| formula | case | theory | remark | result |
|---|---|---|---|---|
| isolated neutral Be–Si diatomic system | lowest electronic state identified | scalar-relativistic r2SCAN | - | energy of the next electron configuration found above the lowest (1.8 Å apart) 0.78 eV; energy of the next electron configuration found above the lowest (2 Å apart) 0.76 eV |
| amorphous Al2O3 on amorphous InGa3Zn2O8 | O vacancy (charge +2; 5.2 Å into the amorphous Al2O3 from the interface; nearest its centre are Al at 2.2 Å, Al at 2.2 Å and O at 2.3 Å) in a stack | PBEsol on HSE06 geometries | atoms' shifts narrowly missed their lab check; one small model of the interface | initial-state O 1s binding-energy shift caused by the defect (one atom 3.2 Å from the defect's centre) 0.51 eV; initial-state O 1s binding-energy shift caused by the defect (one atom 3.3 Å from the defect's centre) 0.15 eV; initial-state Al 2p binding-energy shift caused by the defect (one atom 3.4 Å from the defect's centre) 0.55 eV; initial-state Al 2p binding-energy shift caused by the defect (one atom 3.8 Å from the defect's centre, the lower in value of 2 sorts there) 0.49 eV; initial-state Al 2p binding-energy shift caused by the defect (one atom 3.8 Å from the defect's centre, the higher in value of 2 sorts there) 0.58 eV |
| 4H-SiC (P63mc) with Sb on 1.56% of the Si sites (7.6×10²⁰ cm⁻³) | periodic array of neutral dopants, site beside 4 C (hexagonal), at the undoped r2SCAN lattice, site symmetry 3m, no spin-orbit coupling | HSE06 on r2SCAN geometries | not checked against measurements | calculated band gap of the undoped host 3.136 eV |
| bare Cu(111) vs. methylated a-SiO<sub>2</sub> as a SiOCH model (2.8 nm⁻² Si-CH<sub>3</sub>, 1.4 nm⁻² OH) | initial uptake of HfCl4 after the inhibitor butylphosphonic acid (100 Pa; a layer with a one-molecule gap in each cell wherever it stays, which leaves SiOCH with none), gas-phase precursor at a pressure of 10 Pa | transition-state theory on optB88-vdW//r2SCAN+rVV10 (no better than guessing on published processes) | r2SCAN+rVV10 missed its lab check on sticking probabilities; first steps on ideal surfaces, not a film's selectivity; one patch of a glass that a learned potential made; the slab may have a lower form; this approach missed its lab check on selectivity; uptake on Cu(111) is rough | log10 of the uptake rate on Cu(111) over that on SiOCH (150 °C) -10.2; log10 of the uptake rate on Cu(111) over that on SiOCH (250 °C) -8.7; log10 of the uptake rate on Cu(111) over that on SiOCH (350 °C) -7.4 |
| gas-phase dissociation ZnMe(NHtBu)⁺ → ZnMe⁺ + NHtBu | - | ωB97M-V//ωB97X-D3(BJ) | not checked against measurements | dissociation energy at 0 K 2.98 eV |
| amorphous Al<sub>2</sub>O<sub>3</sub> bearing 7.2 OH groups per square nanometer | surface Al atom (bonded to 4 O, and to N of the adsorbate; 1.7 Å below the adsorbate-free surface's top heavy atom) beside intact adsorbed SiMe3(NMe2), coverage = 0.90/nm2 | PBEsol ΔSCF on r2SCAN+rVV10 geometries | its lab check passed, but had no case like this; one small patch, and a learned potential made the glass; the surface is metastable, as it has a lower form; its calibration, in a metal, may not carry over | core-level Al 2p3/2 binding energy (from the vacuum level of the adsorbate-free surface, calibrated to one measured line) 79.60 eV |
| Si<sub>0.5</sub>Ge<sub>0.5</sub>(100) (2×1) reconstruction with one H on each atom of the dimers | etch step F2(g) → F (on a further Si) + F (on its neighbour Si), with the surface's Si-Si and Ge-Si parted (the first reaction of F2 near the Ge-Si back bond of (*Si)2(*SiH)GeH), 1.22 nm² cell, Si site starting with 2.36, 2.36 and 2.39 Å bonds to Si and one 2.41 Å bond to Ge | r2SCAN+rVV10 | not checked against measurements; one random arrangement of the alloy | reaction energy (from the separated reactants to the product) -5.34 eV |
| vacant O site near the interface of (001)-oriented monoclinic ZrO<sub>2</sub> on amorphous SiO<sub>2</sub> | 0.7 Å into the monoclinic ZrO2 from interface 1, total charge +1, reaction: H in the O vacancy → the vacancy + H on a nearby anion | r²SCAN | one path at one site in one model; a doubtful saddle; no saddle lies above both ends; not checked against measurements | forward barrier 2.66 eV; reverse barrier 0.00 eV |